Simulation summary

Au1 Pt1 Y2 (space group Fm-3m, cubic), wavelength: 633, thickness: 10 / PBEsol, from the optical spectrum / plasma energy of the free electrons: 5.83 eV